Simulation summary

| Crystal | Case | Functional | Remark | Arrhenius activation energy for molecular desorption (400 °C) [eV] | lg(k_des/s⁻¹), molecular desorption, T = 250 °C | lg(k_des/s⁻¹), molecular desorption, T = 400 °C | lg(k_des/s⁻¹), molecular desorption, T = 550 °C |
|---|---|---|---|---|---|---|---|
| clean W(110) surface | MoCl5 adsorbed on a full inhibitor layer of trichloro(propyl)silane (bound by Si(nPr)Cl3 → SiC3H7* + 3 Cl*; 1.3 per nm²), less one molecule per cell,, 1.48 nm² cell | transition-state theory on optB88-vdW//r2SCAN+rVV10 | not checked against measurements; the inhibitors move aside, over an unknown barrier; with estimated vibrations | 5.99 | -39.0 | -26.2 | -18.0 |